DFT results

| Crystal | Symmetry | System | Functional | Energy of substitution [eV] |
|---|---|---|---|---|
| NbWSe2Te2 | P3m1 | V substituting for W, 1 in 4 | PBE+D3(BJ) | -0.45 |